{"formula": "pristine W(110)", "case": "reaction WCl5 → WCl4* + Cl* at a full inhibitor layer of bis(dimethylamino)dimethylsilane (bound by SiMe2(NMe2)2 → SiC4H12N* + C2H6N*; 1.3 per nm²), slab cell with a surface area of 1.48 nm²", "xc": "r2SCAN+rVV10", "remark": "not checked against measurements; the top may be a constrained point on the way into the layer", "transition-state level, with the zero of energy at the separated reactants [eV]": -1.45}
{"formula": "amorphous SiO2 with 4.1×10¹⁴ OH/cm²", "case": "reaction O-[C4H12NSi]* + Hf(NEtMe)4 → O-Hf(NEtMe)3* + [C4H12NSi]NEtMe (Hf(NEtMe)4 = tetrakis(ethylmethylamido)hafnium) at a full inhibitor layer of bis(dimethylamino)dimethylsilane (bound by SiMe2(NMe2)2 + H* → SiC4H12N* + C2H7N; 2.1 per nm²), less one molecule per cell,, slab cell with a surface area of 1.45 nm²", "xc": "r2SCAN+rVV10", "remark": "not checked against measurements; one patch of a glass that a learned potential made; the reference layer relaxed to a lower form; the slab has a lower form", "transition-state level, with the zero of energy at the separated reactants [eV]": 1.04, "E_a from the adsorbed state [eV]": 1.93, "reaction energy with the products still adsorbed, referenced to the separated reactants [eV]": -0.66, "net reaction energy with reactants and products at infinite separation [eV]": 0.00}
{"formula": "amorphous Al2O3 with 7.2×10¹⁴ OH/cm²", "case": "reaction O-H* + MoCl5 → O-MoCl4* + HCl at a full inhibitor layer of acetylacetone (enol) (bound by Hacac + OH* → C5H7O2* + H2O; 3.6 per nm²), less one molecule per cell,, slab cell with a surface area of 1.11 nm²", "xc": "r2SCAN+rVV10", "remark": "not checked against measurements; one patch of a glass that a learned potential made; the slab has a lower form; the top may be a constrained point on the way into the layer", "transition-state level, with the zero of energy at the separated reactants [eV]": -0.35, "E_TS(inhibited) − E_TS(uninhibited), each at its best site [eV]": 0.96}
{"formula": "clean C54-TiSi2(001) surface", "case": "reaction MoCl5 → MoCl5* (between the inhibitors) at a full inhibitor layer of butylphosphonic acid (bound by BuPO3H2 → PC4H10O3* + H*; 3.8 per nm²), slab cell with a surface area of 1.57 nm²", "xc": "r2SCAN+rVV10", "remark": "not checked against measurements; the slab has a lower form; the top may be a constrained point on the way into the layer", "transition-state level, with the zero of energy at the separated reactants [eV]": -1.54}
{"formula": "amorphous Si3N4 with 4.3 NH2 and 4.3 NH per nm²", "case": "reaction Mo(CO)6 → Mo(CO)5* + CO at a full inhibitor layer of butylamine (bound by BuNH2 → C4H11N*; 1.7 per nm²), less one molecule per cell,, 1.16 nm² cell", "xc": "rev-vdW-DF2//r2SCAN+rVV10", "remark": "not checked against measurements; its edge-sharing tetrahedra may be unusually reactive; one patch of a glass that a learned potential made; the slab has a lower form", "transition-state level, with the zero of energy at the separated reactants [eV]": 0.71, "E_a from the adsorbed state [eV]": 1.19, "E_TS(inhibited) − E_TS(uninhibited), each at its best site [eV]": 0.05, "reaction energy with the products still adsorbed, referenced to the separated reactants [eV]": 0.23, "net reaction energy with reactants and products at infinite separation [eV]": 0.23}
{"formula": "pristine Ru(0001)", "case": "reaction HfCp(NMe2)3 → Hf(C5H5)(NMe2)2* + NMe2* (HfCp(NMe2)3 = (cyclopentadienyl)tris(dimethylamido)hafnium) at a full inhibitor layer of iodoethane (bound by EtI → C2H4* + I* + ½ H2; 2.5 per nm²), slab cell with a surface area of 1.57 nm²", "xc": "r2SCAN+rVV10", "remark": "not checked against measurements; from a constrained structure, not a true saddle; the inhibitors move aside, over an unknown barrier", "transition-state level, with the zero of energy at the separated reactants [eV]": 1.73, "E_a from the adsorbed state [eV]": 2.67, "E_TS(inhibited) − E_TS(uninhibited), each at its best site [eV]": 4.21}
{"formula": "hydroxylated monoclinic ZrO2(-111), with 4.5 bridging OH per nm²", "case": "reaction O-H* + Ru(tmm)(CO)3 → O-Ru(CO)3(tmm·H)* (Ru(tmm)(CO)3 = tricarbonyl(trimethylenemethane)ruthenium) at a full inhibitor layer of butylphosphonic acid (bound by BuPO3H2 + OH* → PC4H10O3* + H2O; 4.5 per nm²), less one molecule per cell,, 1.33 nm² cell", "xc": "HSE06-D3(BJ)//r2SCAN+rVV10", "remark": "not checked against measurements; a higher saddle may lie on the way; from a constrained structure, not a true saddle; the reference layer relaxed to a lower form; the true top may be higher", "transition-state level, with the zero of energy at the separated reactants [eV]": 2.78, "E_a from the adsorbed state [eV]": 3.36, "E_TS(inhibited) − E_TS(uninhibited), each at its best site [eV]": 2.60}
{"formula": "organosilicate glass (SiCOH) with CH3/Si = 2/3 (Si27C18O45H54 model)", "case": "reaction Si-CH3 + HF → Si-F + CH4 of one molecule with one Si-CH3 bond, at one 1.83 Å Si–C linkage selected for a low-energy saddle point, target Si bonded to 3 O and 1 C, leaving C to 3 H and 1 Si, with Si–C–X angles of 110°, 111° and 113°", "xc": "r2SCAN+rVV10", "remark": "barely checked against measurements; the glass is a bond-switching model; probably about 0.2 eV too low, to judge by coupled cluster on molecules", "E_TS (vs. free gas + empty glass) [eV]": 1.24, "activation barrier ΔE‡ referenced to the molecule's most stable precursor state at the bond [eV]": 1.71}